Computed values

At the DFT (r2SCAN) level, N_O defect near the interface between amorphous HfO2 and the amorphous In3GaZn2O8 beneath it (distance to interface 1 = 0.5 Å, in a-HfO2, nearest neighbors 2 × Hf, 1 × In, 1 × Zn) (remark: one site in one model; includes a wider rearrangement of the stack; not converged with the cell's size; the same calculation in HSE06 missed its lab check) shows a (+5/+4) charge transition level above the a-In3GaZn2O8 VBM of 0.31 eV and a (+4/-1) charge transition level above the a-In3GaZn2O8 VBM of 0.42 eV.